{"formula": "amorphous HfO2 surface with an OH density of 6.7 nm⁻²", "case": "tetrakis(dimethylamido)hafnium adsorbed on a full inhibitor layer of 1,3-dimethylimidazol-2-ylidene (bound by IMe + H* → C5H9N2*; 0.8 per nm²), 1.19 nm² surface unit cell", "xc": "r²SCAN+rVV10", "remark": "crowded by its periodic images; one patch of a glass that a learned potential made", "nearest-neighbour distance from the molecule's Hf to surface O [Å]": 2.14, "nearest-neighbour distance from the molecule's N to surface Hf [Å]": 2.26, "elevation of the precursor's Hf above the highest non-hydrogen atom of the undisturbed layer [Å]": 1.1, "q_Bader of the adsorbed molecule [e]": 0.02}
{"formula": "amorphous TiO2 surface with an OH density of 4.1 nm⁻²", "case": "HfCl4 adsorbed, 1.46 nm² surface unit cell", "xc": "r²SCAN+rVV10", "remark": "one patch of a glass that a learned potential made", "nearest-neighbour distance from the molecule's Hf to surface O [Å]": 2.14, "nearest-neighbour distance from the molecule's Cl to surface Ti [Å]": 2.54, "maximum adsorption-induced Hf–Cl bond stretching in the molecule [%]": 15, "q_Bader of the adsorbed molecule [e]": -0.06}